Calculated properties

| compound | case | method | remark | log10 of the ZPE-corrected reverse rate constant in s⁻¹ at 125 °C | log10 of the ZPE-corrected reverse rate constant in s⁻¹ at 400 °C |
|---|---|---|---|---|---|
| an O vacancy near the interface of SiO2 on Si0.5Ge0.5(001) strained to Si | 5.7 Å into the amorphous SiO2 from interface 1, total charge 0, reaction: Si-Si + HF → Si-F + H-Si | r²SCAN + transition-state theory with a kT/h prefactor | one path at one site in one model; not checked against measurements | -33.3 | -14.2 |
| N vacancy near the heterointerface of Al0.25Ga0.75N grown pseudomorphically on GaN(0001) | 3.5 Å into the Al0.25Ga0.75N from interface 1, the Ga face, (0001), of GaN against Al0.25Ga0.75N, total charge +1, reaction: the N vacancy + H2 → 2 H on its cations | HSE06 + transition-state theory with a kT/h prefactor | one path at one site in one model; the H2 is bound to the site; not checked against measurements | -9.6 | -0.2 |
| dangling bond on a Ge atom bound to three Si atoms in the vicinity of the unstrained Si0.75Ge0.25(001)–SiO2 interface | 0.5 Å into the Si0.75Ge0.25 from interface 2, total charge +1, reaction: Ge-H → bare Ge + H in a nearby bond | HSE06 + transition-state theory with a kT/h prefactor | one path at one site in one model; the products have a lower arrangement; this method missed its lab check | 6.8 | 9.6 |
| near-interface Ge dangling bond backed by three Ge, Al2O3 on Ge(001) | 0.7 Å into the Ge from interface 1, the upper (001) face of Ge against Al2O3, total charge 0, reaction: Ge-H + H′2 → Ge-H′ + HH′ | r²SCAN + transition-state theory with a kT/h prefactor | one path at one site in one model; an end point may not be fully relaxed; more than one step, with one saddle converged; HSE06 and r2SCAN have different tops; not checked against measurements | 2.4 | 6.9 |